{"compound": "hydroxylated monoclinic HfO2(-111), with 2.3 terminal OH and 2.3 bridging OH per nm²", "system": "(cyclopentadienyl)tris(dimethylamido)hafnium adsorbed, 1.31 nm² cell", "method": "rev-vdW-DF2//r2SCAN+rVV10", "remark": "not checked against measurements", "energy change on adsorption of the intact molecule (negative if bound) [eV]": -1.07}